HSE06 predicts that the (100) surface of LaInOSe2 (space group P4/nmm) (8.2 Å film) has a calculated band gap of 2.38 eV.
vdW-DF3-opt1 predicts that V4AuSiB2 (space group Amm2) has a calculated band gap of 0.00 eV.
PBEsol gives the ordered Sr0.5Ca0.5Si2 (100) surface (space group I-4m2) (6.5 Å thin film) a calculated band gap of 0.00 eV.
HSE06 gives the ordered GaP0.2As0.8 (100) surface (space group I-4m2) (6.0 Å thin film) a calculated band gap of 0.84 eV. In experiments on bulk GaP0.2As0.8 (alloy, F-43m), the band gap is 1.65 eV (300 K, direct, electroreflectance).
HISS gives V2OH2F2 (space group C2/c) a calculated band gap of 4.05 eV.
PBEsol gives the (110) surface of Pt5NiCu4 (space group P4/mmm) (3.8 Å film) a calculated band gap of 0.00 eV.
PBEsol predicts that the Hf2WTiC4 (11-20) surface (space group R3m) (6.3 Å thin film) has a calculated band gap of 0.00 eV.
HISS gives the ZrAuCu (11-20) surface (space group P-6m2) (6.7 Å thin film) a calculated band gap of 0.00 eV.
r2SCAN gives the MnFe3Co (010) surface (space group Cm) (3.9 Å thin film) a calculated band gap of 0.00 eV.
PBEsol predicts that a (110)-cut slab of CrMnIrSi (film thickness ~8 Å) (remark: doubtful) has a calculated band gap of 0.00 eV.
HISS predicts that the ordered Mg0.5Zn0.5S (110) surface (space group I-42d) (3.9 Å thin film) has a calculated band gap of 4.66 eV.
HSE06 predicts that the YZn2Ga (10-10) surface (space group P6_3/mmc) (7.4 Å thin film) has a calculated band gap of 0.00 eV.